Within PET-OMAD-S (machine-learned potential), rhombohedral CuLaO₃ (remark: without LO-TO splitting) is found to have a highest-frequency Γ mode without LO–TO splitting of 531 cm^-1.

γ-InSe [R3m] (at 1.5 GPa) was studied in PET-OMat-S+D3(BJ) (machine-learned potential), where its lowest Γ-point phonon frequency excluding acoustic modes (imaginary reported as negative) equals 31.55 cm^-1.

cubic TaRhCo₄ intermetallic [F4̄3m] was studied in MACE-MPA-0 (machine-learned potential), where its speed of sound (longitudinal, polycrystalline) equals 5.647 km/s, its polycrystalline transverse sound velocity equals 2.881 km/s and its Debye temperature from elastic wave velocities equals 414.3 K.

Within N12, TiPt4Al3 [I4/mmm] is found to have a lowest Γ-point phonon frequency excluding acoustic modes (imaginary reported as negative) of 43.05 cm^-1.